DFT results

[RPBE ΔSCF on r²SCAN+rVV10 geometries] bare Mo(110), Cl atom (in Cl4Mo; bonded to Mo, and to 3 Mo of the surface; one of 2 alike) of the adsorbed product of the step MoCl5 → MoCl4* + Cl*, coverage 0.89 per nm² (remark: its lab check passed, but had no case like this; the product may have lower forms): binding energy E_b of the chlorine 2p3/2 level with respect to the Fermi energy after calibration to one experimental line = 199.46 eV